Calculated properties

| Compound | Space group | Case | Theory | Remark | Result | expt. |
|---|---|---|---|---|---|---|
| CaBaLi2Sb2 | P-3m1 | - | DFT-HSE06 | - | minimum optical phonon frequency ω_min at the Γ point (imaginary modes negative) 71.08 cm⁻¹ | - |
| PbZr3Ba4O12 | Im-3m | ε_[111] = +1.6%, uniaxial | DFT-HSE06 | - | minimum optical phonon frequency ω_min at the Γ point (imaginary modes negative) 52.89 cm⁻¹ | - |
| SrAl2C2 | P-3m1 | - | PET-OMat-S (machine-learned potential) | - | minimum optical phonon frequency ω_min at the Γ point (imaginary modes negative) 138.0 cm⁻¹; average lattice thermal conductivity at 300 K 17.93 W/m-K; κ_lat ⊥ c at 300 K 21.44 W/m-K; lattice thermal conductivity in the c direction at 300 K 10.92 W/m-K; κ_l,avg (300 K, no isotope scattering) 18.13 W/m-K | - |
| Al3In2As3P2 | Imm2 | - | DFT-r2SCAN | - | minimum optical phonon frequency ω_min at the Γ point (imaginary modes negative) 56.40 cm⁻¹ | - |
| Pt4Te4SSe3 | Cm | - | rVV10 | - | minimum optical phonon frequency ω_min at the Γ point (imaginary modes negative) 80.29 cm⁻¹ | - |
| AlMg2NaTe4 | I-42m | - | PET-MAD-S 1.6 (machine-learned potential) | - | minimum optical phonon frequency ω_min at the Γ point (imaginary modes negative) 48.32 cm⁻¹; average lattice thermal conductivity at 300 K 4.251 W/m-K; κ_lat ⊥ c at 300 K 4.200 W/m-K; lattice thermal conductivity in the c direction at 300 K 4.353 W/m-K; κ_l,avg (300 K, no isotope scattering) 4.358 W/m-K | - |
| AlN | F-43m | +3% biaxial strain parallel to (001) | DFT-r2SCAN | - | minimum optical phonon frequency ω_min at the Γ point (imaginary modes negative) 623.1 cm⁻¹; average lattice thermal conductivity at 300 K 264.7 W/m-K; κ_lat ⊥ c at 300 K 270.1 W/m-K; lattice thermal conductivity in the c direction at 300 K 253.8 W/m-K; κ_l,avg (300 K, no isotope scattering) 265.1 W/m-K | unstrained AlN (P63mc): thermal conductivity 170 W/(m K) (manufacturer's data), thermal conductivity 260 W/(m K) (substrate ceramic) |
| Pt5Rh | Cmmm | - | DFT-r2SCAN | - | minimum optical phonon frequency ω_min at the Γ point (imaginary modes negative) 101.7 cm⁻¹ | - |
| InV3 | Pm-3n | - | DFT-r2SCAN | - | minimum optical phonon frequency ω_min at the Γ point (imaginary modes negative) 74.01 cm⁻¹ | - |
| Au2RbK2CsP2 | Pm | -1% biaxial strain parallel to (001) | DFT-r2SCAN | - | minimum optical phonon frequency ω_min at the Γ point (imaginary modes negative) 42.25 cm⁻¹ | - |
| ZrSiC2 | P3m1 | at 10 gigapascals | PET-OMat-S+D3(BJ) (machine-learned potential) | - | minimum optical phonon frequency ω_min at the Γ point (imaginary modes negative) 155.0 cm⁻¹ | - |
| Cs2Li2PtO4 | C2/m | - | r2SCAN+D3(BJ)-ATM | - | minimum optical phonon frequency ω_min at the Γ point (imaginary modes negative) 55.61 cm⁻¹ | - |
| TiZnO3 | P-1 | +1% biaxial strain parallel to (001) | DFT-r2SCAN | - | minimum optical phonon frequency ω_min at the Γ point (imaginary modes negative) 86.27 cm⁻¹; mean electronic dielectric constant ε_∞ 3.732; zero-frequency electronic refractive index (directional average) 1.932 | - |
| ScTi3Ag4 | I4mm | on the lattice of Zr3ScAg4 | MACE-MPA-0 (machine-learned potential) | - | minimum optical phonon frequency ω_min at the Γ point (imaginary modes negative) 42.96 cm⁻¹ | - |
| Cu2NiSiS4 | I-42m | - | DFT-PBEsol | not the ground state | minimum optical phonon frequency ω_min at the Γ point (imaginary modes negative) 87.15 cm⁻¹ | - |
| HgCdZn2Se4 | Pmm2 | - | DFT-PBEsol | - | minimum optical phonon frequency ω_min at the Γ point (imaginary modes negative) 22.94 cm⁻¹; average lattice thermal conductivity at 300 K 1.786 W/m-K; κ_l,avg (300 K, no isotope scattering) 1.812 W/m-K | - |
| Ca4S3Se | P4/mmm | at 1 gigapascals | DFT-PBEsol | - | minimum optical phonon frequency ω_min at the Γ point (imaginary modes negative) 73.29 cm⁻¹; mean electronic dielectric constant ε_∞ 5.415; zero-frequency electronic refractive index (directional average) 2.327; signed birefringence (n_ε − n_ω) -0.004 | - |
| Zn3Cd3S5Te | P3m1 | - | DFT-PBEsol | - | minimum optical phonon frequency ω_min at the Γ point (imaginary modes negative) 18.33 cm⁻¹ | - |
| Mg3N2 | P63/mmc | -0.75% biaxial strain in the (0001) plane | DFT-HSE06 | - | minimum optical phonon frequency ω_min at the Γ point (imaginary modes negative) 142.3 cm⁻¹ | - |
| ZnSnSe2 | R3m | - | DFT (LDA) | - | minimum optical phonon frequency ω_min at the Γ point (imaginary modes negative) 37.71 cm⁻¹ | - |
| Ca2Cu2AsSb | P-6m2 | +2.4% biaxial strain in the (10-10) plane | MACE-MPA-0 (machine-learned potential) | - | minimum optical phonon frequency ω_min at the Γ point (imaginary modes negative) 60.17 cm⁻¹ | - |
| Pd2Pt | Cmcm | in the unit cell of PtNi2 | EAM (force field) | - | minimum optical phonon frequency ω_min at the Γ point (imaginary modes negative) 135.6 cm⁻¹ | - |
| Li2MgZnN2 | R3m | - | DFT-PBEsol | - | minimum optical phonon frequency ω_min at the Γ point (imaginary modes negative) 199.6 cm⁻¹; average lattice thermal conductivity at 300 K 7.947 W/m-K; κ_lat ⊥ c at 300 K 7.824 W/m-K; lattice thermal conductivity in the c direction at 300 K 8.194 W/m-K; κ_l,avg (300 K, no isotope scattering) 8.155 W/m-K; mean electronic dielectric constant ε_∞ 5.928 | - |
| SrCaAg2P2 | P-3m1 | - | DFT-r2SCAN | - | minimum optical phonon frequency ω_min at the Γ point (imaginary modes negative) 77.71 cm⁻¹; average lattice thermal conductivity at 300 K 3.049 W/m-K; κ_lat ⊥ c at 300 K 3.471 W/m-K; lattice thermal conductivity in the c direction at 300 K 2.204 W/m-K; κ_l,avg (300 K, no isotope scattering) 3.070 W/m-K | - |
| HgPdZr4 | P4/mmm | - | DFT-r2SCAN | - | minimum optical phonon frequency ω_min at the Γ point (imaginary modes negative) 69.19 cm⁻¹ | - |
| CsNO3 | Pmmn | +2% biaxial strain parallel to (100) | DFT-PBEsol | - | minimum optical phonon frequency ω_min at the Γ point (imaginary modes negative) 41.99 cm⁻¹; mean electronic dielectric constant ε_∞ 2.492; zero-frequency electronic refractive index (directional average) 1.579 | unstrained CsNO3 (hexagonal, P31): refractive index 1.55 |
| RhIrZrMg | F-43m | - | SevenNet-l3i5 (machine-learned potential) | - | minimum optical phonon frequency ω_min at the Γ point (imaginary modes negative) 113.3 cm⁻¹ | - |
| SnPtSb | Pmn2_1 | - | DFT-PBEsol | - | minimum optical phonon frequency ω_min at the Γ point (imaginary modes negative) 73.04 cm⁻¹; electron-phonon interaction constant lambda 0.390; mean free path l_e of conduction electrons at 300 K 9.936 nm | - |
| Nb2C | P-3m1 | - | DFT-PBEsol | - | minimum optical phonon frequency ω_min at the Γ point (imaginary modes negative) 156.2 cm⁻¹ | - |
| AlGaB2N4 | R3m | at 9 gigapascals | DFT-r2SCAN | - | minimum optical phonon frequency ω_min at the Γ point (imaginary modes negative) 124.7 cm⁻¹; average lattice thermal conductivity at 300 K 39.83 W/m-K; κ_lat ⊥ c at 300 K 47.57 W/m-K; κ_l,avg (300 K, no isotope scattering) 41.59 W/m-K | - |
| Zn4SSe2Te | Pmm2 | +3.6% [100]/[010] shear strain | DFT-HSE06 | - | minimum optical phonon frequency ω_min at the Γ point (imaginary modes negative) 52.97 cm⁻¹ | - |
| wolframite-type GaTaO4 | P2/c | +1% uniaxial strain along [100], other dimensions held | DFT-r2SCAN | - | minimum optical phonon frequency ω_min at the Γ point (imaginary modes negative) 114.4 cm⁻¹; mean electronic dielectric constant ε_∞ 4.633; zero-frequency electronic refractive index (directional average) 2.152 | - |